Calculated properties

We ran GGA-PBEsol on Cu2ZnGeS2Te2 in P1 and found that its median of the optical transition energies is 2.627 eV.

We ran HSE06 hybrid DFT on Cs3Li2RbSb2 in Pm and found that its median of the optical transition energies is 3.317 eV.

We ran TASK on LuO8Ta2Y in I-4 and found that its median of the optical transition energies is 10.32 eV.

We ran SOGGA11-X on Cd2Hg4S3Se3 in Cm and found that its median of the optical transition energies is 6.841 eV.